DFT results

We ran r2SCAN meta-GGA on a tetragonal intermetallic Nb2In5(100) slab (P4/mbm, tetragonal) (15.0 Å film) and found that its density of states N(E) averaged over approximately EF ± 0.2 eV is 0.634 states/eV per atom.

We ran DFT (PBEsol) on rhombohedral hafnium zirconium niobium nitride (Hf2ZrNbN4) (R-3m, rhombohedral) and found that its density of states N(E) averaged over approximately EF ± 0.2 eV is 0.349 states/eV per atom, its Voigt–Reuss–Hill shear modulus is 165.1 GPa, its isotropic Young's modulus in the Voigt–Reuss–Hill (VRH) scheme is 416.0 GPa, its C11 is 495.6 GPa, its C12 is 163.4 GPa and its C13 is 209.3 GPa.

We ran DFT (PBEsol) on the (110) surface of LaGa4Al (Cmcm) (4.3 Å film) and found that its density of states N(E) averaged over approximately EF ± 0.2 eV is 0.462 states/eV per atom.

When trigonal intermetallic NiPtBi2 (P-3m1, trigonal) is calculated with HSE06 hybrid DFT, the density of states N(E) averaged over approximately EF ± 0.2 eV is 0.460 states/eV per atom and the avg. Fermi velocity vF is 8.892 10⁵ m/s.

When a (10-10) film of intermetallic Y3RhGa3Sn2 (about 12 Å thick (on the ordered crystal's own axes), with Ge for the outermost Sn) is calculated with r2SCAN meta-GGA, the density of states N(E) averaged over approximately EF ± 0.2 eV is 0.327 states/eV per atom.

When the (11-20) facet of rhombohedral platinum nickel germanide (Pt2NiGe4) (R-3m, rhombohedral) (5.9 Å film) is calculated with r2SCAN meta-GGA, the density of states N(E) averaged over approximately EF ± 0.2 eV is 0.480 states/eV per atom.

We ran DFT (PBEsol) on a tetragonal intermetallic WPt5Cu4(110) slab (P4/mmm, tetragonal) (7.8 Å film) and found that its density of states N(E) averaged over approximately EF ± 0.2 eV is 0.714 states/eV per atom.

When the (101) facet of tetragonal zirconium zinc antimonide (Zr4ZnSb) (P4/mcc, tetragonal) (4.3 Å film) is calculated with SG4, the density of states N(E) averaged over approximately EF ± 0.2 eV is 1.204 states/eV per atom.

We ran r2SCAN+rVV10 on a sheet of monoclinic hafnium tantalum tin selenide (HfTa2SnSe8) (P2/m, monoclinic) (1 layer) and found that its density of states N(E) averaged over approximately EF ± 0.2 eV is 0.213 states/eV per atom.

When the (110) facet of orthorhombic lutetium aluminum silicide (LuAlSi) (Cmcm, orthorhombic) (14.7 Å film) is calculated with HSE06 hybrid DFT, the density of states N(E) averaged over approximately EF ± 0.2 eV is 0.332 states/eV per atom.

When the (10-11) facet of rhombohedral titanium gold carbide (Ti2Au2C) (R-3m, rhombohedral) (5.2 Å film) is calculated with r2SCAN meta-GGA, the density of states N(E) averaged over approximately EF ± 0.2 eV is 0.454 states/eV per atom.

We ran DFT (PBEsol) on a tetragonal intermetallic Mg4ZrAg5(110) slab (P4/mmm, tetragonal) (8.9 Å film) (remark: doubtful) and found that its density of states N(E) averaged over approximately EF ± 0.2 eV is 0.594 states/eV per atom.

When a hexagonal intermetallic La2RuIr3(10-10) slab (P63/mmc, hexagonal) (14.1 Å film) is calculated with DFT (PBEsol), the density of states N(E) averaged over approximately EF ± 0.2 eV is 0.865 states/eV per atom.

We ran N12 on the (110) surface of Y4CuIn (P21/m) (8.3 Å film) and found that its density of states N(E) averaged over approximately EF ± 0.2 eV is 1.118 states/eV per atom.

We ran r2SCAN meta-GGA on a tetragonal intermetallic Sc4Zn(101) slab (I4/mmm, tetragonal) (9.6 Å film) and found that its density of states N(E) averaged over approximately EF ± 0.2 eV is 1.382 states/eV per atom.

We ran WC on a tetragonal intermetallic Zr3Ti2Ag(110) slab (P4/mmm, tetragonal) (6.5 Å film) (remark: doubtful) and found that its density of states N(E) averaged over approximately EF ± 0.2 eV is 1.543 states/eV per atom.

We ran DFT (PBEsol) on rhombohedral lanthanum yttrium phosphide (LaYP2) (R-3m, rhombohedral) and found that its density of states N(E) averaged over approximately EF ± 0.2 eV is 0.121 states/eV per atom, its Voigt–Reuss–Hill shear modulus is 52.19 GPa, its isotropic Young's modulus in the Voigt–Reuss–Hill (VRH) scheme is 129.7 GPa, its C11 is 148.3 GPa, its C12 is 43.03 GPa and its C13 is 59.32 GPa.

When MgSc3Ir2 (P4/mmm) is calculated with HSEsol+SOC, the density of states N(E) averaged over approximately EF ± 0.2 eV is 0.301 states/eV per atom.

We ran r2SCAN meta-GGA on a tetragonal intermetallic HfRhPtIn(100) slab (I-4m2, tetragonal) (6.3 Å film) and found that its density of states N(E) averaged over approximately EF ± 0.2 eV is 0.746 states/eV per atom.

When Zr2Co2Sn (P4/mbm) is calculated with r2SCAN meta-GGA, the density of states N(E) averaged over approximately EF ± 0.2 eV is 0.742 states/eV per atom.

We ran DFT (PBEsol) on a tetragonal CrGeMn2N(100) slab (I4/mcm, tetragonal) (10.3 Å film) (remark: doubtful) and found that its density of states N(E) averaged over approximately EF ± 0.2 eV is 0.622 states/eV per atom, its spin polarization around the Fermi energy is -26.42 % and its largest atomic spin magnetic moment is 2.661 Bohr magnetons.

We ran r2SCAN meta-GGA on a (100) film of LaIrGeN (about 10 Å thick (on the ordered crystal's own axes)) and found that its density of states N(E) averaged over approximately EF ± 0.2 eV is 0.331 states/eV per atom.

We ran r2SCAN meta-GGA on an orthorhombic intermetallic Ti2Co3Al(100) slab (Cmmm, orthorhombic) (4.1 Å film) (remark: doubtful) and found that its density of states N(E) averaged over approximately EF ± 0.2 eV is 0.798 states/eV per atom, its spin polarization around the Fermi energy is -17.76 % and its largest atomic spin magnetic moment is 1.219 Bohr magnetons.

We ran HSEsol on a hexagonal intermetallic Ti6CuGa2(10-10) slab (P-62m, hexagonal) (6.3 Å film) and found that its density of states N(E) averaged over approximately EF ± 0.2 eV is 0.762 states/eV per atom.

When a (001) film of zirconium manganese germanide (ZrMnGe) (about 14 Å thick (on the ordered crystal's own axes)) is calculated with DFT (PBEsol), the density of states N(E) averaged over approximately EF ± 0.2 eV is 0.832 states/eV per atom, the spin polarization around the Fermi energy is 1.23 % and the largest atomic spin magnetic moment is 1.437 Bohr magnetons.

We ran DFT (PBEsol) on hexagonal intermetallic TiIrPt (P63/mmc, hexagonal) and found that its density of states N(E) averaged over approximately EF ± 0.2 eV is 0.611 states/eV per atom, its Voigt–Reuss–Hill shear modulus is 102.4 GPa, its isotropic Young's modulus in the Voigt–Reuss–Hill (VRH) scheme is 272.3 GPa, its C11 is 438.1 GPa, its C12 is 238.9 GPa and its C13 is 135.1 GPa.

When a (10-10) film of calcium gold antimonide (Ca6AuSb2) (about 14 Å thick (on the ordered crystal's own axes)) is calculated with r2SCAN meta-GGA, the density of states N(E) averaged over approximately EF ± 0.2 eV is 0.303 states/eV per atom.

We ran DFT (PBEsol) on orthorhombic intermetallic CoPt2Cu4 (Immm, orthorhombic) and found that its density of states N(E) averaged over approximately EF ± 0.2 eV is 0.866 states/eV per atom, its spin polarization around the Fermi energy is -61.01 % and its largest atomic spin magnetic moment is 1.761 Bohr magnetons.

We ran DFT (PBEsol) on tetragonal intermetallic Ti3Cu2Ga (P4/mmm, tetragonal) and found that its density of states N(E) averaged over approximately EF ± 0.2 eV is 0.995 states/eV per atom, its Voigt–Reuss–Hill shear modulus is 52.75 GPa, its isotropic Young's modulus in the Voigt–Reuss–Hill (VRH) scheme is 140.4 GPa, its C11 is 164.3 GPa, its C12 is 115.1 GPa and its C13 is 124.3 GPa.

When the (110) surface of Y5PtTe4 (I4/mmm) (8.9 Å film) is calculated with BEEF-vdW, the density of states N(E) averaged over approximately EF ± 0.2 eV is 0.739 states/eV per atom.

When tetragonal intermetallic Sr5MgIn4 (P4/mmm, tetragonal) is calculated with SCAN+rVV10, the density of states N(E) averaged over approximately EF ± 0.2 eV is 0.538 states/eV per atom.

When the (001) facet of tetragonal tantalum niobium oxide (Ta2NbO6) (P42/mnm, tetragonal) (13.0 Å film) is calculated with r2SCAN+D3(BJ), the density of states N(E) averaged over approximately EF ± 0.2 eV is 0.485 states/eV per atom.